Calculated properties

We ran r2SCAN on an O atom (neighbours Ga at 1.83 Å (which has 4 O), Zn at 1.83 Å (3 O), Zn at 1.94 Å (4 O); 2.72 Å from the defect) at an O vacancy holding one H (charge -1; as H on metal; the missing O was bonded to 1 In, 1 Ga and 2 Zn; nearest metals Ga at 1.9 Å, Zn at 2.4 Å, Zn at 2.5 Å, In at 2.9 Å and Ga at 3.4 Å) in amorphous InGaZnO4 (cooled at 270 K/ps) (remark: not checked against measurements; a learned potential made the glass; it may ionize in a larger cell; metals trap two of the electrons, and in HSE06 such forms are almost never as stable as charge +1; without the cell's charged background, about 0.2 eV higher per unit of positive charge; with the core hole its sign may differ) and found that its initial-state O 1s binding energy relative to the average for oxygen in the defect-free film is 0.39 eV and its O 1s binding energy shift in the initial-state approximation, relative to the same atom without the defect is -0.44 eV.